First-principles data

## NaH2N (P42/ncm)
PBE+D3(BJ) results
min. optical phonon freq. at Γ (imag. as negative): 99.72 1/cm
relative permittivity ε_r (electronic contribution, averaged over directions): 2.950
directionally averaged long-wavelength refractive index: 1.718
optical birefringence (extraordinary minus ordinary): -0.112

## NbAs2 (I4/mmm)
DFT (PBEsol) results
formation energy: -0.47 eV/atom

## Mn2ZrTiO6 (R3), +0.75% equibiaxial strain in (0001)
LAK results
remark: doubtful: it includes the strain energy of another functional's geometry
strain energy E_s: -9.397 meV per atom

## NaCl-type SrS
DFT (r2SCAN) results
average electron effective mass: 0.42 m₀